We ran r²SCAN+rVV10 on a shorted capacitor of tetragonal (P4mm) PbTiO3 (001) between V(001) electrodes (17 cation planes thick, ending in TiO2, bcc V strained to fit the film, abrupt single-domain model) (remark: the same calculation in HSE06 missed its lab check; the electrode is strained by up to 7.9%; sensitive to the k-mesh; carriers spilled into the film in r2SCAN+rVV10, so barriers and fields reflect a pinned band edge, not the interface) and found that its electron barrier (interface that the polarization points away from) is -0.01 eV, its electron barrier (interface that the polarization points toward) is -0.29 eV, its hole barrier (interface that the polarization points away from) is 2.00 eV and its hole barrier (interface that the polarization points toward) is 2.28 eV.

When the Pt(111)/w-Al<sub>0.67</sub>Sc<sub>0.33</sub>N(0001)/Pt(111) capacitor in short circuit (8 cation planes thick, ordered alloy with zigzag chains of the rarer cation, fcc Pt strained to fit the film, single domain, with 1 N added for each outermost cation at its top interface, polarized toward the top interface) is calculated with PBEsol on r²SCAN+rVV10 geometries (remark: the same calculation in HSE06 missed its lab check), the electron barrier (interface that the polarization points away from) is 1.45 eV, the electron barrier (interface that the polarization points toward) is 1.44 eV, the hole barrier (interface that the polarization points away from) is 1.30 eV and the hole barrier (interface that the polarization points toward) is 1.31 eV.

We ran HSE06 band edges on the r²SCAN+rVV10 line-up on a polar Pca2_1 HfO<sub>2</sub>(001) slab between the (111) faces of two iridium electrodes shorted together (thickness 8 cation planes, fcc-Ir strained in plane to the ferroelectric, atomically sharp interfaces, monodomain, polarization with respect to the cubic fluorite phase) (remark: this method missed its lab check; the electrode is strained by up to 6.4%) and found that its electron barrier (interface that the polarization points away from) is 3.32 eV, its electron barrier (interface that the polarization points toward) is 3.36 eV, its hole barrier (interface that the polarization points away from) is 2.82 eV and its hole barrier (interface that the polarization points toward) is 2.78 eV.

We ran PBEsol with a finer k-mesh on r²SCAN+rVV10 geometries on a short-circuited metal-ferroelectric-metal capacitor of P4mm PbTiO<sub>3</sub>(001) with SrO-terminated SrRuO<sub>3</sub>(001) as the metal (17 cation-containing layers, TiO<sub>2</sub> facing the electrodes, film at -1% equibiaxial strain, cubic SrRuO<sub>3</sub> perovskite strained into registry with it, atomically abrupt, monodomain) (remark: the same calculation in HSE06 missed its lab check; sensitive to spin; carriers spilled into the film in r2SCAN+rVV10, so barriers and fields reflect a pinned band edge, not the interface) and found that its electron barrier (interface that the polarization points away from) is 1.21 eV, its electron barrier (interface that the polarization points toward) is -0.18 eV, its hole barrier (interface that the polarization points away from) is 0.36 eV and its hole barrier (interface that the polarization points toward) is 1.75 eV.

When the Mo(111)/w-Al<sub>0.86</sub>Sc<sub>0.14</sub>N(0001)/Mo(111) capacitor in short circuit (8 cation layers thick, ordered alloy with zigzag minority-cation chains, bcc Mo strained to match the film, abrupt interfaces, single domain) is calculated with PBEsol on r²SCAN+rVV10 geometries (remark: the same calculation in HSE06 missed its lab check; the electrode is strained by up to 5.8%), the electron barrier (interface that the polarization points away from) is 1.44 eV, the electron barrier (interface that the polarization points toward) is 1.19 eV, the hole barrier (interface that the polarization points away from) is 1.94 eV and the hole barrier (interface that the polarization points toward) is 2.18 eV.

When a shorted capacitor of polar (Pca21) Hf0.5Zr0.5O2 (111) between Ru(0001) electrodes (6 cation planes thick, ordered alloy, hcp Ru strained to fit the film, abrupt single-domain model, polarization counted from cubic fluorite, with 1/2 H added for each outermost cation at its top interface, polarized toward the top interface) is calculated with r²SCAN+rVV10 (remark: the same calculation in HSE06 missed its lab check), the electron barrier (interface that the polarization points away from) is 1.83 eV, the electron barrier (interface that the polarization points toward) is 1.93 eV, the hole barrier (interface that the polarization points away from) is 2.77 eV and the hole barrier (interface that the polarization points toward) is 2.67 eV.

When a shorted thin-film capacitor of wurtzite-structured Al<sub>0.67</sub>Sc<sub>0.33</sub>N(0001) with C-terminated TaC(111) as top and bottom electrodes (8 cation layers thick, ordered alloy with minority cations in zigzag chains, rock-salt TaC strained to match the film, abrupt interfaces, single domain) is calculated with r²SCAN+rVV10 (remark: the same calculation in HSE06 missed its lab check), the electron barrier (interface that the polarization points away from) is 1.79 eV, the electron barrier (interface that the polarization points toward) is 2.21 eV, the hole barrier (interface that the polarization points away from) is 1.59 eV and the hole barrier (interface that the polarization points toward) is 1.17 eV.

We ran spin-polarized r²SCAN+rVV10 on geometries relaxed without spin on a short-circuited metal-ferroelectric-metal capacitor of P4mm BaTiO<sub>3</sub>(001) with SrO-terminated SrRuO<sub>3</sub>(001) as the metal (13 cation layers, TiO<sub>2</sub>-terminated, cubic perovskite SrRuO<sub>3</sub> strained to match the film, abrupt interfaces, single domain) (remark: the same calculation in HSE06 missed its lab check) and found that its electron barrier (interface that the polarization points away from) is 0.96 eV, its electron barrier (interface that the polarization points toward) is 0.40 eV, its hole barrier (interface that the polarization points away from) is 1.24 eV and its hole barrier (interface that the polarization points toward) is 1.79 eV.

We ran PBEsol on r²SCAN+rVV10 geometries on a shorted capacitor of wurtzite Al0.75Sc0.25N (0001) between Cu(111) electrodes (8 cation planes thick, ordered alloy with zigzag chains of the rarer cation, fcc Cu strained to fit the film, abrupt single-domain model) (remark: the same calculation in HSE06 missed its lab check) and found that its electron barrier (interface that the polarization points away from) is 1.80 eV, its electron barrier (interface that the polarization points toward) is 1.86 eV, its hole barrier (interface that the polarization points away from) is 1.76 eV and its hole barrier (interface that the polarization points toward) is 1.71 eV.

We ran LDA on r²SCAN+rVV10 geometries on a shorted thin-film capacitor of wurtzite-structured AlN(0001) with Al-terminated NiAl(001) as top and bottom electrodes (8 cation layers thick, CsCl-type NiAl strained to match the film, abrupt interfaces, single domain) (remark: the same calculation in HSE06 missed its lab check; the electrode is strained by up to 6.0%) and found that its electron barrier (interface that the polarization points away from) is 1.53 eV, its electron barrier (interface that the polarization points toward) is 2.38 eV, its hole barrier (interface that the polarization points away from) is 2.82 eV and its hole barrier (interface that the polarization points toward) is 1.97 eV.

When FE Hf<sub>0.5</sub>Zr<sub>0.5</sub>O<sub>2</sub>(111) (Pca2_1) between (111)-oriented iridium plates with no voltage across them (single-domain ordered-alloy film of 6 cation layers, abrupt interfaces, fcc-Ir coherently strained to the film, cubic fluorite as the polarization reference) is calculated with TASK on r²SCAN+rVV10 geometries (remark: the same calculation in HSE06 missed its lab check), the electron barrier (interface that the polarization points away from) is 2.57 eV, the electron barrier (interface that the polarization points toward) is 2.71 eV, the hole barrier (interface that the polarization points away from) is 2.74 eV and the hole barrier (interface that the polarization points toward) is 2.60 eV.

We ran RPBE on r²SCAN+rVV10 geometries on the short-circuited Pt/BaTiO<sub>3</sub>/Pt heterostructure (tetragonal P4mm film, all layers (001)-oriented) (9 cation planes thick, ending in TiO2, fcc Pt strained to fit the film, abrupt single-domain model, polarity named as it started) (remark: the same calculation in HSE06 missed its lab check; the film is so thin that its interfaces distort its middle; the film lost most of its polarization as it relaxed; carriers spilled into the film in r2SCAN+rVV10, so barriers and fields reflect a pinned band edge, not the interface) and found that its electron barrier (interface that the polarization points away from) is -0.04 eV, its electron barrier (interface that the polarization points toward) is -0.09 eV, its hole barrier (interface that the polarization points away from) is 1.90 eV and its hole barrier (interface that the polarization points toward) is 1.95 eV.

When a shorted thin-film capacitor of wurtzite-structured Al<sub>0.67</sub>Sc<sub>0.33</sub>N(0001) with Ti-terminated TiN(111) as top and bottom electrodes (8 cation planes thick, ordered alloy with zigzag chains of the rarer cation, rock-salt TiN strained to fit the film, single domain, with 1/3 N added for each outermost cation at its top interface, polarized toward the top interface) is calculated with TASK on r²SCAN+rVV10 geometries (remark: the same calculation in HSE06 missed its lab check; the electrode is strained by up to 5.6%), the electron barrier (interface that the polarization points away from) is 0.91 eV, the electron barrier (interface that the polarization points toward) is 1.99 eV, the hole barrier (interface that the polarization points away from) is 3.10 eV and the hole barrier (interface that the polarization points toward) is 2.02 eV.

When a shorted capacitor of wurtzite Al0.75Y0.25N (0001) between N-ended TaN(111) electrodes (8 cation planes thick, ordered alloy with zigzag chains of the rarer cation, rock-salt TaN strained to fit the film, abrupt single-domain model) is calculated with RPBE on r²SCAN+rVV10 geometries (remark: the same calculation in HSE06 missed its lab check; the electrode is strained by up to 7.8%; an electrode reconstructed), the electron barrier (interface that the polarization points away from) is 0.84 eV, the electron barrier (interface that the polarization points toward) is 1.11 eV, the hole barrier (interface that the polarization points away from) is 1.97 eV and the hole barrier (interface that the polarization points toward) is 1.71 eV.

We ran HSE06 band edges on the r²SCAN+rVV10 line-up on an MFM capacitor at V = 0 (film: Pca21 Hf<sub>0.5</sub>Zr<sub>0.5</sub>O<sub>2</sub> (111), both electrodes: WN (0001) with N termination) (idealized single-domain stack with sharp interfaces, ordered alloy film of 6 cation planes, its in-plane lattice imposed on WN (NiAs prototype), polarization taken as the change from cubic fluorite) (remark: this method missed its lab check; an electrode reconstructed) and found that its electron barrier (interface that the polarization points away from) is 2.25 eV, its electron barrier (interface that the polarization points toward) is 2.83 eV, its hole barrier (interface that the polarization points away from) is 3.50 eV and its hole barrier (interface that the polarization points toward) is 2.91 eV.

When an MFM capacitor of tetragonal (P4mm) KNbO<sub>3</sub> (001) with its Rh-terminated RhAl(001) top and bottom electrodes shorted (single-domain KO-terminated slab, 17 cation layers thick, CsCl-type RhAl constrained to the slab's in-plane lattice, abrupt contacts) is calculated with r²SCAN+rVV10 (remark: the same calculation in HSE06 missed its lab check; the electrode is strained by up to 5.6%; carriers spilled into the film in r2SCAN+rVV10, so barriers and fields reflect a pinned band edge, not the interface), the electron barrier (interface that the polarization points away from) is 0.89 eV, the electron barrier (interface that the polarization points toward) is -0.02 eV, the hole barrier (interface that the polarization points away from) is 1.08 eV and the hole barrier (interface that the polarization points toward) is 1.99 eV.

We ran PBEsol with a finer k-mesh on r²SCAN+rVV10 geometries on the Pd(111)/w-AlN(0001)/Pd(111) capacitor in short circuit (monodomain ferroelectric 8 cation layers thick, fcc Pd constrained to its in-plane lattice, abrupt interfaces) (remark: the same calculation in HSE06 missed its lab check) and found that its electron barrier (interface that the polarization points away from) is 3.10 eV, its electron barrier (interface that the polarization points toward) is 2.76 eV, its hole barrier (interface that the polarization points away from) is 1.11 eV and its hole barrier (interface that the polarization points toward) is 1.45 eV.

We ran spin-polarized r²SCAN+rVV10 on geometries relaxed without spin on an MFM capacitor at V = 0 (film: Pca21 ZrO<sub>2</sub> (001), both electrodes: WN (0001) with W termination) (8 cation layers thick, NiAs-type WN strained to match the film, abrupt interfaces, single domain, polarization referenced to cubic fluorite) (remark: the same calculation in HSE06 missed its lab check; the electrode is strained by up to 6.8%) and found that its electron barrier (interface that the polarization points away from) is 1.96 eV, its electron barrier (interface that the polarization points toward) is 1.89 eV, its hole barrier (interface that the polarization points away from) is 2.48 eV and its hole barrier (interface that the polarization points toward) is 2.54 eV.

We ran RPBE on r²SCAN+rVV10 geometries on wurtzite GaN(0001) sandwiched between short-circuited Mo-terminated MoN(0001) electrodes (8 cation planes thick, NiAs-type MoN strained to fit the film, single domain) (remark: the same calculation in HSE06 missed its lab check; an interface reacted; carriers spilled into the film in r2SCAN+rVV10, so barriers and fields reflect a pinned band edge, not the interface; in GaN, electron barriers came out too high and hole barriers too low) and found that its electron barrier (interface that the polarization points away from) is -0.29 eV, its electron barrier (interface that the polarization points toward) is 0.26 eV, its hole barrier (interface that the polarization points away from) is 2.28 eV and its hole barrier (interface that the polarization points toward) is 1.73 eV.

We ran spin-polarized r²SCAN+rVV10 on geometries relaxed without spin on the short-circuited Pd/KNbO<sub>3</sub>/Pd heterostructure (tetragonal P4mm film, all layers (001)-oriented) (17 cation planes thick, ending in KO, fcc Pd strained to fit the film, abrupt single-domain model) (remark: the same calculation in HSE06 missed its lab check) and found that its electron barrier (interface that the polarization points away from) is 1.56 eV, its electron barrier (interface that the polarization points toward) is 0.74 eV, its hole barrier (interface that the polarization points away from) is 0.42 eV and its hole barrier (interface that the polarization points toward) is 1.24 eV.

We ran RPBE on r²SCAN+rVV10 geometries on a shorted capacitor of polar (Pca21) Hf0.5Zr0.5O2 (001) between Mo(110) electrodes (8 cation planes thick, ordered alloy, bcc Mo strained to fit the film, single domain, polarization counted from cubic fluorite, with Si in place of all the outermost cations at its top interface, polarized away from the top interface) (remark: the same calculation in HSE06 missed its lab check) and found that its electron barrier (interface that the polarization points away from) is 1.32 eV, its electron barrier (interface that the polarization points toward) is 1.30 eV, its hole barrier (interface that the polarization points away from) is 2.88 eV and its hole barrier (interface that the polarization points toward) is 2.89 eV.

We ran PBEsol on r²SCAN+rVV10 geometries on a (100)-oriented tetragonal ZrO<sub>2</sub> film (P42/nmc) sandwiched between short-circuited silicon-terminated CoSi<sub>2</sub>(001) electrodes (8 cation planes thick, clamped to the polar phase's lattice, pseudocubic indices, fourfold axis in the plane along the polar phase's long axis, fluorite-type CoSi2 strained to fit the film, abrupt single-domain model) (remark: the same calculation in HSE06 missed its lab check; the film's middle turned polar) and found that its electron barrier (mean of both interfaces) is 1.27 eV and its hole barrier (mean of both interfaces) is 2.54 eV.

When the Mo(110)/w-Al<sub>0.67</sub>Sc<sub>0.33</sub>N(0001)/Mo(110) capacitor in short circuit (8 cation planes thick, ordered alloy with zigzag chains of the rarer cation, bcc Mo strained to fit the film, abrupt single-domain model, with 1 N added for each outermost cation at its top interface, polarized away from the top interface) is calculated with r²SCAN+rVV10 (remark: the same calculation in HSE06 missed its lab check; an electrode reconstructed), the electron barrier (interface that the polarization points away from) is 2.13 eV, the electron barrier (interface that the polarization points toward) is 1.31 eV, the hole barrier (interface that the polarization points away from) is 1.02 eV and the hole barrier (interface that the polarization points toward) is 1.84 eV.

When an MFM capacitor at V = 0 (film: Pca21 Hf<sub>0.5</sub>Zr<sub>0.5</sub>O<sub>2</sub> (001), both electrodes: TiN (111) with Ti termination) (8 cation planes thick, ordered alloy, rock-salt TiN strained to fit the film, abrupt single-domain model, polarization counted from cubic fluorite, with Ti in place of all the outermost cations at its top interface, polarized toward the top interface) is calculated with PBEsol with a finer k-mesh on r²SCAN+rVV10 geometries (remark: the same calculation in HSE06 missed its lab check; sensitive to spin; the film became distorted at an interface), the electron barrier (interface that the polarization points away from) is 0.73 eV, the electron barrier (interface that the polarization points toward) is 0.58 eV, the hole barrier (interface that the polarization points away from) is 3.30 eV and the hole barrier (interface that the polarization points toward) is 3.45 eV.

When the Pt(111)/w-GaN(0001)/Pt(111) capacitor in short circuit (monodomain ferroelectric 8 cation layers thick, fcc Pt constrained to its in-plane lattice, abrupt interfaces) is calculated with PBEsol with a finer k-mesh on r²SCAN+rVV10 geometries (remark: the same calculation in HSE06 missed its lab check; in GaN, electron barriers came out too high and hole barriers too low), the electron barrier (interface that the polarization points away from) is 1.13 eV, the electron barrier (interface that the polarization points toward) is 1.22 eV, the hole barrier (interface that the polarization points away from) is 0.78 eV and the hole barrier (interface that the polarization points toward) is 0.69 eV.

When a polar Pca2_1 Hf<sub>0.5</sub>Zr<sub>0.5</sub>O<sub>2</sub>(001) slab between the (110) faces of two tungsten electrodes shorted together (8 cation planes thick, ordered alloy, bcc W strained to fit the film, abrupt single-domain model, polarization counted from cubic fluorite, with Nb in place of all the outermost cations and 1/2 O added for each outermost cation at its top interface, polarized away from the top interface) is calculated with PBEsol with a finer k-mesh on r²SCAN+rVV10 geometries (remark: the same calculation in HSE06 missed its lab check), the electron barrier (interface that the polarization points away from) is 1.48 eV, the electron barrier (interface that the polarization points toward) is 1.65 eV, the hole barrier (interface that the polarization points away from) is 2.58 eV and the hole barrier (interface that the polarization points toward) is 2.41 eV.

We ran r²SCAN+rVV10 on wurtzite AlN(0001) sandwiched between short-circuited N-terminated WN(0001) electrodes (8 cation layers thick, NiAs-type WN strained to match the film, abrupt interfaces, single domain) (remark: the same calculation in HSE06 missed its lab check; an electrode reconstructed; sensitive to spin) and found that its electron barrier (interface that the polarization points away from) is 4.03 eV, its electron barrier (interface that the polarization points toward) is 4.14 eV, its hole barrier (interface that the polarization points away from) is 0.90 eV and its hole barrier (interface that the polarization points toward) is 0.79 eV.

We ran RPBE on r²SCAN+rVV10 geometries on a shorted capacitor of tetragonal (P4mm) BaTiO3 (001) between Ni-ended NiAl(001) electrodes (16 cation planes thick, ending in TiO2 below and BaO above, CsCl-type NiAl strained to fit the film, abrupt single-domain model, polarized toward the top interface, reached by spontaneous reversal from the opposite polarity) (remark: the same calculation in HSE06 missed its lab check; a band edge is near the Fermi level in r2SCAN+rVV10, so carriers may spill into the film) and found that its electron barrier (interface that the polarization points away from) is 0.23 eV, its electron barrier (interface that the polarization points toward) is 0.17 eV, its hole barrier (interface that the polarization points away from) is 1.68 eV and its hole barrier (interface that the polarization points toward) is 1.73 eV.

We ran PBEsol on r²SCAN+rVV10 geometries on the short-circuited Cu/PbTiO<sub>3</sub>/Cu heterostructure (tetragonal P4mm film, all layers (001)-oriented) (17 cation planes thick, ending in PbO, fcc Cu strained to fit the film, abrupt single-domain model) (remark: the same calculation in HSE06 missed its lab check; the electrode is strained by up to 8.7%; a band edge is near the Fermi level in r2SCAN+rVV10, so carriers may spill into the film) and found that its electron barrier (interface that the polarization points away from) is 1.15 eV, its electron barrier (interface that the polarization points toward) is 0.13 eV, its hole barrier (interface that the polarization points away from) is 0.51 eV and its hole barrier (interface that the polarization points toward) is 1.53 eV.

When a shorted capacitor of wurtzite AlN (0001) between Ni(110) electrodes (8 cation planes thick, fcc Ni strained to fit the film, abrupt single-domain model) is calculated with HSE06 band edges on the r²SCAN+rVV10 line-up (remark: this method missed its lab check), the electron barrier (interface that the polarization points away from) is 3.49 eV, the electron barrier (interface that the polarization points toward) is 2.81 eV, the hole barrier (interface that the polarization points away from) is 2.17 eV and the hole barrier (interface that the polarization points toward) is 2.84 eV.

We ran HSE06 band edges on the r²SCAN+rVV10 line-up on a shorted thin-film capacitor of wurtzite-structured AlN(0001) with O-terminated RuO<sub>2</sub>(100) as top and bottom electrodes (single-domain slab with 8 cation planes, rutile-structured RuO<sub>2</sub> strained to match it) (remark: this method missed its lab check; an electrode reconstructed; an interface reacted) and found that its electron barrier (interface that the polarization points away from) is 3.86 eV, its electron barrier (interface that the polarization points toward) is 2.39 eV, its hole barrier (interface that the polarization points away from) is 1.78 eV and its hole barrier (interface that the polarization points toward) is 3.24 eV.

We ran r²SCAN+rVV10 on a short-circuited metal-ferroelectric-metal capacitor of P4mm PbZr<sub>0.5</sub>Ti<sub>0.5</sub>O<sub>3</sub>(001) with SrO-terminated SrIrO<sub>3</sub>(001) as the metal (17 cation planes thick, ending in (Zr,Ti)O2, ordered alloy, cubic perovskite SrIrO3 strained to fit the film, abrupt single-domain model) (remark: the same calculation in HSE06 missed its lab check; sensitive to spin; a band edge is near the Fermi level in r2SCAN+rVV10, so carriers may spill into the film) and found that its electron barrier (interface that the polarization points away from) is 2.36 eV, its electron barrier (interface that the polarization points toward) is 0.19 eV, its hole barrier (interface that the polarization points away from) is 0.48 eV and its hole barrier (interface that the polarization points toward) is 2.65 eV.